First-principles data

r2SCAN meta-GGA run on amorphous InGaZnO4, In atom (neighbours O at 2.12, 2.13, 2.16, 2.35 and 2.48 Å; H at 1.88 Å; nearest metal Ga at 3.08 Å; 1.88 Å from the defect) at interstitial H (charge -1; as H on metal; nearest metals In at 1.9 Å, Ga at 2.0 Å, Zn at 2.6 Å, Ga at 3.1 Å and Zn at 3.4 Å) (remark: not checked against measurements; a learned potential made the glass; usually not the lowest form at this charge; without the cell's charged background, about 0.2 eV higher per unit of positive charge; with the core hole its sign may differ) finished: initial-state contribution to the In 1s binding energy shift from the average over In atoms in the defect-free film = 0.09 eV, initial-state In 1s core-level binding energy shift relative to the same atom in the defect-free structure = -0.27 eV